Task: estimate the HSE06 hybrid DFT result for Fe on Ti's site in rhombohedral BaTiO3 (R3m) (remark: a further charge may be stable; this method missed its lab check).
Answer: q$_{min}$ (lowest stable charge state) -2 e

Q: What does HSE06 ΔSCF on r²SCAN+rVV10 geometries give for an N atom (in C2H7NSSb; bonded to 2 C and Sb; accepting an H bond from O) of the adsorbed product of the step O-Sb(NMe2)2* + H2S → O-Sb(NMe2)(SH)* + HNMe2 (earlier: Sb(NMe2)3 binds at O-H and loses NMe2 as HNMe2) on α-cristobalite SiO2(101) with 4.9 single silanols per nm² (coverage 0.61 per nm²) (remark: its lab check passed, but had no case like this; the product may have lower forms; less sure, as electrons probably drifted into a level that the hole pulls down)?
A: The binding energy E$_{b}$ of the nitrogen 1s level with respect to the vacuum level of the surface without adsorbates (calibrated to one measured line) is 404.39 eV.

Task: estimate the ωB97M-V//ωB97X-D3(BJ) result for the gas-phase dissociation VHEt3⁺ (rearranged) → VHEt2 + C2H5⁺ (remark: not checked against measurements).
Answer: ΔE$_{diss}$(0 K) 4.17 eV

Q: What does r²SCAN on HSE06 geometries give for the vacancy-selenium pair ($\mathrm{Va_{Ga}}$–$\mathrm{Se_{As}}$) in GaAs (charge 0, spin 1, about Cs symmetry, nucleus: Ga with 4 As at 2.44 to 2.47 Å, 2.44 Å from the atom with the most spin, mean of 2 alike) (remark: the ground state is unsure; the isotropic part lacks core polarization; in a test radical the isotropic part was over 25% off the all-electron value)?
A: The ⁶⁹Ga isotropic hyperfine coupling is -20.4 MHz and the b(⁶⁹Ga) (axial hf term, A∥ = a + 2b) is 1.91 MHz.